Computed values

ZnSc$_{4}$Hf(AsO$_{4}$)$_{6}$ [Imm2], (100)-oriented surface
functional: r²SCAN
surface energy σ: 0.69 J m⁻²